Task: estimate the rev-vdW-DF2 result for the reaction Rh(acac)2* → Rh(acac)* + acac* on Rh(211) (acac: acetylacetonate).
Answer: stretched Rh-O bond length in the TS geometry (bond breaking) 3.05 angstrom, magnitude of the TS imaginary frequency with the slab atoms held fixed 64 cm^-1, net QTAIM charge on the adsorbate in the transition state -0.83 e and E_ZPE(TS) − E_ZPE(IS) -0.02 eV